[r2SCAN] amorphous In-Ga-Zn-O (In:Ga:Zn = 2:1:1), Zn atom (bonded to 4 O; 3.98 Å from the defect) at an O vacancy (charge 0; the missing O was bonded to 2 Ga and 1 Zn; nearest metals Ga at 1.4 Å, Ga at 1.5 Å, Zn at 2.1 Å, Ga at 2.8 Å and Ga at 3.7 Å) (remark: not checked against measurements; a learned potential made the glass; with the core hole its sign may differ): initial-state zinc 1s core-electron binding energy minus its mean value in the film without defects = -0.25 eV, defect-induced initial-state shift in the Zn 1s binding energy of the same atom = -0.02 eV
[r2SCAN] amorphous In-Ga-Zn oxide (In:Ga:Zn = 3:1:2), Zn atom (bonded to 4 O; 3.30 Å from the defect) at an O vacancy holding two H (charge 0; as two H on metals; the missing O was bonded to 2 In and 1 Ga; nearest metals Ga at 1.8 Å, In at 2.1 Å, In at 2.4 Å, Ga at 3.4 Å and Zn at 3.5 Å) (remark: not checked against measurements; a learned potential made the glass; with the core hole its sign may differ): initial-state zinc 1s core-electron binding energy minus its mean value in the film without defects = -0.34 eV, defect-induced initial-state shift in the Zn 1s binding energy of the same atom = -0.01 eV
[r2SCAN] reduced-density amorphous InGaZnO4 (ρ = 4.75 g cm⁻³), Zn atom (bonded to 4 O; 3.60 Å from the defect) at an O vacancy (charge +2; the missing O was bonded to 3 In and 1 Ga; nearest metals In at 2.0 Å, Ga at 2.2 Å, In at 2.4 Å, In at 2.8 Å and Zn at 3.5 Å) (remark: not checked against measurements; a learned potential made the glass; without the cell's charged background, about 0.2 eV higher per unit of positive charge; with the core hole its sign may differ): initial-state zinc 1s core-electron binding energy minus its mean value in the film without defects = 0.31 eV, defect-induced initial-state shift in the Zn 1s binding energy of the same atom = 0.02 eV
[r2SCAN] amorphous In-Ga-Zn-O (In:Ga:Zn = 4:2:3), Zn atom (bonded to 4 O; 2.52 Å from the defect) at interstitial H (charge +1; as a hydroxyl; nearest metals Zn at 2.5 Å, In at 2.6 Å, In at 2.9 Å, In at 3.1 Å and Ga at 3.2 Å) (remark: not checked against measurements; a learned potential made the glass; without the cell's charged background, about 0.2 eV higher per unit of positive charge; with the core hole its sign may differ): initial-state zinc 1s core-electron binding energy minus its mean value in the film without defects = 0.69 eV, defect-induced initial-state shift in the Zn 1s binding energy of the same atom = 0.17 eV
[r2SCAN] amorphous In-Ga-Zn-O (In:Ga:Zn = 1:1:2), Zn atom (neighbours O at 1.90, 1.98, 2.02 and 2.06 Å; nearest metal Zn at 3.05 Å; 2.55 Å from the defect) at interstitial H (charge +1; as a hydroxyl; nearest metals Zn at 2.5 Å, Zn at 2.6 Å, In at 2.8 Å, Zn at 2.8 Å and Zn at 2.9 Å) (remark: not checked against measurements; a learned potential made the glass; without the cell's charged background, about 0.2 eV higher per unit of positive charge; with the core hole its sign may differ): initial-state zinc 1s core-electron binding energy minus its mean value in the film without defects = -0.14 eV, defect-induced initial-state shift in the Zn 1s binding energy of the same atom = 0.44 eV
[r2SCAN] a-InZnO (In:Zn = 1:3), Zn atom (bonded to 4 O; 2.79 Å from the defect) at an O vacancy holding one H (charge -1; as H on metal; the missing O was bonded to 1 In and 3 Zn; nearest metals Zn at 1.9 Å, Zn at 2.0 Å, Zn at 2.1 Å, In at 2.1 Å and Zn at 3.0 Å) (remark: not checked against measurements; a learned potential made the glass; it may ionize in a larger cell; metals trap two of the electrons, and in HSE06 such forms are almost never as stable as charge +1; without the cell's charged background, about 0.2 eV higher per unit of positive charge; with the core hole its sign may differ): initial-state zinc 1s core-electron binding energy minus its mean value in the film without defects = 0.35 eV, defect-induced initial-state shift in the Zn 1s binding energy of the same atom = 0.03 eV
[r2SCAN] amorphous In-Ga-Zn-O (In:Ga:Zn = 2:1:2), Zn atom (bonded to 4 O; 3.59 Å from the defect) at interstitial H (charge -1; as H on metal; nearest metals Zn at 1.7 Å, In at 1.8 Å, In at 2.4 Å, In at 3.1 Å and Zn at 3.6 Å) (remark: not checked against measurements; a learned potential made the glass; usually not the lowest form at this charge; without the cell's charged background, about 0.2 eV higher per unit of positive charge; with the core hole its sign may differ): initial-state zinc 1s core-electron binding energy minus its mean value in the film without defects = -0.56 eV, defect-induced initial-state shift in the Zn 1s binding energy of the same atom = -0.10 eV
[r2SCAN] a-InZnO (In:Zn = 1:2), Zn atom (neighbours O at 2.00, 2.05, 2.10, 2.19 and 2.24 Å; nearest metal Zn at 2.93 Å), defect-free, quenched sample 2 (remark: not checked against measurements; a learned potential made the glass): initial-state zinc 1s core-electron binding energy minus its mean value in the film without defects = -0.22 eV
[r2SCAN] amorphous In-Ga-Zn-O (In:Ga:Zn = 1:1:4), Zn atom (bonded to 4 O; 3.95 Å from the defect) at an O vacancy holding one H (charge -1; as H on metal; the missing O was bonded to 2 Ga and 1 Zn; nearest metals Ga at 1.8 Å, Zn at 1.9 Å, Ga at 2.7 Å, Ga at 3.1 Å and Ga at 3.4 Å) (remark: not checked against measurements; a learned potential made the glass; it may ionize in a larger cell; metals trap two of the electrons, and in HSE06 such forms are almost never as stable as charge +1; without the cell's charged background, about 0.2 eV higher per unit of positive charge; with the core hole its sign may differ): initial-state zinc 1s core-electron binding energy minus its mean value in the film without defects = -0.07 eV, defect-induced initial-state shift in the Zn 1s binding energy of the same atom = 0.13 eV
[r2SCAN] a-InZnO (In:Zn = 1:5), Zn atom (bonded to 4 O; 3.92 Å from the defect) at an O vacancy (charge 0; the missing O was bonded to 4 Zn; nearest metals Zn at 1.4 Å, Zn at 1.7 Å, Zn at 2.1 Å, Zn at 2.5 Å and Zn at 3.6 Å) (remark: not checked against measurements; a learned potential made the glass; with the core hole its sign may differ): initial-state zinc 1s core-electron binding energy minus its mean value in the film without defects = 0.25 eV, defect-induced initial-state shift in the Zn 1s binding energy of the same atom = 0.04 eV
[r2SCAN] a-GaZnO (Ga:Zn = 1:5), Zn atom (bonded to 4 O; 3.85 Å from the defect) at an O vacancy holding one H (charge +1; as H on metal; the missing O was bonded to 4 Zn; nearest metals Zn at 1.7 Å, Zn at 2.1 Å, Zn at 2.7 Å, Zn at 2.7 Å and Ga at 3.2 Å) (remark: not checked against measurements; a learned potential made the glass; without the cell's charged background, about 0.2 eV higher per unit of positive charge; with the core hole its sign may differ): initial-state zinc 1s core-electron binding energy minus its mean value in the film without defects = -0.17 eV, defect-induced initial-state shift in the Zn 1s binding energy of the same atom = 0.07 eV
[r2SCAN] amorphous In-Ga-Zn-O (In:Ga:Zn = 1:3:6), Zn atom (neighbours O at 1.88, 1.89 and 1.92 Å; nearest metal Ga at 3.00 Å; 2.76 Å from the defect) at an O vacancy (charge +2; the missing O was bonded to 1 In and 3 Zn; nearest metals Zn at 2.2 Å, In at 2.4 Å, Zn at 2.8 Å, Ga at 3.0 Å and Zn at 3.0 Å) (remark: not checked against measurements; a learned potential made the glass; without the cell's charged background, about 0.2 eV higher per unit of positive charge; with the core hole its sign may differ): initial-state zinc 1s core-electron binding energy minus its mean value in the film without defects = 0.67 eV, defect-induced initial-state shift in the Zn 1s binding energy of the same atom = 0.79 eV
[r2SCAN] amorphous In-Zn oxide (In:Zn = 1:1), Zn atom (bonded to 4 O; 3.98 Å from the defect) at an O vacancy (charge 0; the missing O was bonded to 4 In; nearest metals In at 1.7 Å, In at 2.2 Å, In at 2.3 Å, In at 2.6 Å and Zn at 3.1 Å) (remark: not checked against measurements; a learned potential made the glass; includes a lasting rearrangement of the glass; with the core hole its sign may differ): initial-state zinc 1s core-electron binding energy minus its mean value in the film without defects = 0.25 eV, defect-induced initial-state shift in the Zn 1s binding energy of the same atom = -0.09 eV
[r2SCAN] amorphous In-Ga-Zn-O (In:Ga:Zn = 5:1:3), Zn atom (bonded to 5 O; 3.97 Å from the defect) at interstitial H (charge -1; as a hydroxyl; nearest metals Zn at 2.4 Å, In at 2.6 Å, Zn at 2.6 Å, In at 2.7 Å and Zn at 2.9 Å) (remark: not checked against measurements; a learned potential made the glass; it may ionize in a larger cell; metals trap two of the electrons, and in HSE06 such forms are almost never as stable as charge +1; includes a lasting rearrangement of the glass; without the cell's charged background, about 0.2 eV higher per unit of positive charge; with the core hole its sign may differ): initial-state zinc 1s core-electron binding energy minus its mean value in the film without defects = -0.62 eV, defect-induced initial-state shift in the Zn 1s binding energy of the same atom = -0.20 eV